Task: estimate the DFT-HSE06 result for Sc$_2$Se$_2$Te in Immm.
Answer: calculated smallest direct gap 2.117 eV

Q: What does HSE12+SOC give for CaAu$_2$Ga$_3$ in P6/mmm?
A: The calculated band gap is 0.00 eV.

Q: What does DFT-HSE06 give for CuAg$_3$Si$_2$Se$_6$ in P1?
A: The calculated smallest direct gap is 1.770 eV.

Q: What does HSE12s give for MoIr$_5$ in Cmmm (at 16 GPa)?
A: The calculated band gap is 0.00 eV.

Q: What does DFT-r2SCAN give for Sc3HfN4 in Cmmm?
A: The formation energy is -2.20 eV/atom.

Q: What does DFT-r2SCAN give for RuIrNi$_2$Si$_8$ in P4/mmm?
A: The resistivity at 300 K is 21.9 μΩ cm.

Task: estimate the PET-OMAD-S (machine-learned potential) result for LiTiRhPb in F-43m (at 2.5 GPa).
Answer: volume 15.5 Å³/atom

Task: estimate the DFT-PBEsol result for CdRhNiPb in F$\bar{4}$3m (remark: without LO-TO splitting).
Answer: highest zone-center phonon 165 cm-1

Q: What does SCAN+rVV10 give for Rb$_2$LuScS$_4$ in P$\bar{3}$m1?
A: The hole mass (harmonic mean over directions) is 0.611 m_e.

Task: estimate the optB86b-vdW result for Li3Zn in P-6m2.
Answer: formation energy -0.03 eV/atom

Q: What does DFT-r2SCAN give for HgZn$_2$Te$_3$ in C2 (remark: without LO-TO splitting)?
A: The highest zone-center phonon is 186 cm-1.

Q: What does DFT-PBEsol give for MgSn$_2$Zn$_4$O$_7$ in R3m?
A: The formation energy is -1.43 eV/atom.